First-principles data

crystal, method, result
GaSb(110) with a Pt overlayer, r²SCAN, specific interface energy γ_i -1.54 J m-2
In2AsP(001) with a Re overlayer, r²SCAN, specific interface energy γ_i 1.28 J m-2
Er on BAs(001), r²SCAN, specific interface energy γ_i -1.57 J m-2
CdSe(10-10) with a ZrSi2 overlayer, r²SCAN, specific interface energy γ_i -0.345 J m-2
Si(111) with a Pt overlayer, r²SCAN, specific interface energy γ_i -3.44 J m-2
GaP(110) with a Tb overlayer, r²SCAN, specific interface energy γ_i -2.93 J m-2
ZnTe(001) with a Ni2Si overlayer, r²SCAN, specific interface energy γ_i 1.62 J m-2
InGaAs2(110) with a TiSi2 overlayer, r²SCAN, specific interface energy γ_i 1.34 J m-2
TaSi2 on Si(111), r²SCAN, specific interface energy γ_i 1.82 J m-2
GaP(110) with a La overlayer, r²SCAN, specific interface energy γ_i -3.41 J m-2
Si(111) with a Cr3Si overlayer, r²SCAN, specific interface energy γ_i 1.51 J m-2
interphase boundary between Au and Co, r²SCAN, excess energy per unit interface area 0.851 J m-2; work of separation W_sep 2.42 J m-2